the gas-phase ion-pair formation e⁻ + AsH2(OEt) → AsH2⁻ + OEt⁺ (rearranged) + e⁻ was studied in r²SCAN-D4//ωB97X-D3(BJ) (remark: not checked against measurements), where its thermochemical threshold energy at 0 K equals 7.86 eV.
Within CCSD(T)//ωB97X-D3(BJ), the gas-phase dissociative electron attachment e⁻ + SiH2(tBu) → SiH2⁻ + tBu (remark: not checked against measurements) is found to have a thermochemical threshold energy at 0 K of 1.30 eV.
the gas-phase dissociative ionization e⁻ + Si(OEt)2 → Si(OEt)⁺ + OEt + 2 e⁻ was studied in CCSD(T)//ωB97X-D3(BJ) (remark: not checked against measurements; a structure keeps a stray imaginary mode), where its thermochemical threshold energy at 0 K equals 10.91 eV.
Within PBE0-D3(BJ)//ωB97X-D3(BJ), the gas-phase dissociative electron attachment e⁻ + SeHPh → SePh + H⁻ (remark: not checked against measurements) is found to have a thermochemical threshold energy at 0 K of 2.36 eV.